First-principles data

H-terminated Si0.5Ge0.5(100)-(2×1) with one H per dimer atom, etch step (*GeH)(*Si)2SiH + HF(g) → (*GeH)(*Si)SiHF + *SiH (HF breaking the Si-Si back bond), at the Si that starts bonded to H at 1.49, Si at 2.35, Si at 2.36 and Ge at 2.46 Å, whose 2.36 Å bond breaks, 1.22 nm² cell
functional: transition-state theory on rev-vdW-DF2//r2SCAN+rVV10
remark: r2SCAN+rVV10 missed its lab check on barriers; one random arrangement of the alloy
log₁₀[r(1 Torr, 25 °C)/s⁻¹] for reaction from the gas phase (r per free site): -16.5
log₁₀[r(1 Torr, 250 °C)/s⁻¹] for reaction from the gas phase (r per free site): -8.0
log₁₀[r(1 Torr, 600 °C)/s⁻¹] for reaction from the gas phase (r per free site): -3.3
log10 of the rate constant in s⁻¹ for reaction from the adsorbed state at 25 °C: -10.8
log10 of the rate constant in s⁻¹ for reaction from the adsorbed state at 250 °C: -1.0

LaF3(0001) facet, ligand transfer F* + SiCl4 → Cl* + SiFCl3, which hands Cl to a top La atom (originally bonded to 9 F), 1.33 nm² cell
functional: transition-state theory on rev-vdW-DF2//r2SCAN+rVV10
remark: r2SCAN+rVV10 missed its lab check on barriers; other bonds change too
log10 of the rate of passing over the activation barrier in s⁻¹ per available site, gas reactant at 1 Torr, 150 °C: 0.8
log10 of the rate of passing over the activation barrier in s⁻¹ per available site, gas reactant at 1 Torr, 250 °C: 0.9
log10 of the rate of passing over the activation barrier in s⁻¹ per available site, gas reactant at 1 Torr, 350 °C: 1.0
log10 of the rate constant (s⁻¹) from the adsorbed state at 150 °C: 8.4
log10 of the rate constant (s⁻¹) from the adsorbed state at 250 °C: 9.3
log10 of the rate constant (s⁻¹) from the adsorbed state at 350 °C: 9.9

Si(110)-H surface, reaction GaCl3(g) + H* → GaCl2* + HCl(g) (exchange with a surface group; the two bonds swap partners) at a surface Si atom, 1.25 nm² cell
functional: transition-state theory on ωB97M-V//r2SCAN+rVV10
remark: not checked against measurements; a higher saddle may lie on the way; other bonds change too
log10 of the gas-surface reaction rate in s⁻¹ per free site at a reactant gas pressure of 1 Torr and 400 °C: -7.1
log10 of the gas-surface reaction rate in s⁻¹ per free site at a reactant gas pressure of 1 Torr and 600 °C: -4.9
log10 of the gas-surface reaction rate in s⁻¹ per free site at a reactant gas pressure of 1 Torr and 800 °C: -3.5
log10 of the gas-surface reaction rate in s⁻¹ per free site at a reactant gas pressure of 1 Torr and 1000 °C: -2.5
log10 of the rate constant in s⁻¹ from the adsorbed state at 400 °C: 0.2
log10 of the rate constant in s⁻¹ from the adsorbed state at 600 °C: 3.2

fluorinated α-Al2O3(0001), with 15.3 F per nm², ligand transfer F* + AlCl(CH3)2 → CH3* + AlFCl(CH3), which hands CH3 to a top Al atom (originally bonded to 3 O and 3 F), 1.37 nm² cell
functional: transition-state theory on ωB97M-V//r2SCAN+rVV10
remark: r2SCAN+rVV10 missed its lab check on barriers; a surface atom is also pulled from its site; the products lie above the transition state
log10 of the rate of passing over the activation barrier in s⁻¹ per available site, gas reactant at 1 Torr, 150 °C: -15.9
log10 of the rate of passing over the activation barrier in s⁻¹ per available site, gas reactant at 1 Torr, 250 °C: -12.8
log10 of the rate of passing over the activation barrier in s⁻¹ per available site, gas reactant at 1 Torr, 350 °C: -10.7
log10 of the rate constant (s⁻¹) from the adsorbed state at 150 °C: -8.0
log10 of the rate constant (s⁻¹) from the adsorbed state at 250 °C: -4.1
log10 of the rate constant (s⁻¹) from the adsorbed state at 350 °C: -1.5

pristine IrO2(110) surface, etch step CF4(g) → CF3 (on 1 Ir and 1 O) + F (on 1 Ir) (CF4 breaking its C-F bond), 1.20 nm² cell
functional: transition-state theory on r2SCAN+rVV10
remark: not checked against measurements; a structure isn't fully relaxed
log10 of the rate of passing over the activation barrier in s⁻¹ per available site, gas reactant at 1 Torr, 25 °C: -15.9
log10 of the rate of passing over the activation barrier in s⁻¹ per available site, gas reactant at 1 Torr, 250 °C: -8.2
log10 of the rate of passing over the activation barrier in s⁻¹ per available site, gas reactant at 1 Torr, 600 °C: -3.9
log10 of the rate constant (s⁻¹) from the adsorbed state at 25 °C: -14.9
log10 of the rate constant (s⁻¹) from the adsorbed state at 250 °C: -3.2
log10 of the rate constant (s⁻¹) from the adsorbed state at 600 °C: 3.1

SnF4(001) facet, ligand transfer F* + SiCl2(CH3)2 → Cl* + SiFCl(CH3)2, which hands Cl to a top Sn atom (originally bonded to 6 F), 1.65 nm² cell
functional: transition-state theory on r2SCAN+rVV10
remark: this method missed its lab check on barriers; a higher saddle may lie on the way
log10 of the rate of passing over the activation barrier in s⁻¹ per available site, gas reactant at 1 Torr, 150 °C: -5.2
log10 of the rate of passing over the activation barrier in s⁻¹ per available site, gas reactant at 1 Torr, 250 °C: -4.3
log10 of the rate of passing over the activation barrier in s⁻¹ per available site, gas reactant at 1 Torr, 350 °C: -3.6
log10 of the rate constant (s⁻¹) from the adsorbed state at 150 °C: 4.1
log10 of the rate constant (s⁻¹) from the adsorbed state at 250 °C: 5.8
log10 of the rate constant (s⁻¹) from the adsorbed state at 350 °C: 6.9

(101)-oriented α-cristobalite SiO2 with 4.9 single surface silanol groups per square nanometer, etch step (*O)2TiF2 + H2O(g) → (*O)TiF2(OH) + *OH (H2O breaking the Ti-O back bond; once the site has reacted with 1 HF; Ti in place of the reacting Si atom; the site also has a dative bond to *OH), 1.63 nm² cell
functional: transition-state theory on RPBE//r2SCAN+rVV10
remark: r2SCAN+rVV10 missed its lab check on barriers
log₁₀[r(1 Torr, 25 °C)/s⁻¹] for reaction from the gas phase (r per free site): -12.9
log₁₀[r(1 Torr, 250 °C)/s⁻¹] for reaction from the gas phase (r per free site): -6.7
log₁₀[r(1 Torr, 600 °C)/s⁻¹] for reaction from the gas phase (r per free site): -3.2

clean GaAs(001)-c(4×4)β, reaction SiH4(g) → SiH3* + H* (dissociative adsorption) at the two atoms of one dimer (bare As and bare As), the dimer is the middle one of its block, 1.28 nm² cell
functional: transition-state theory on RPBE//r2SCAN+rVV10
remark: r2SCAN+rVV10 missed its lab check on barriers
log10 of the gas-surface reaction rate in s⁻¹ per free site at a reactant gas pressure of 1 Torr and 400 °C: -10.4
log10 of the gas-surface reaction rate in s⁻¹ per free site at a reactant gas pressure of 1 Torr and 550 °C: -7.8
log10 of the gas-surface reaction rate in s⁻¹ per free site at a reactant gas pressure of 1 Torr and 700 °C: -6.1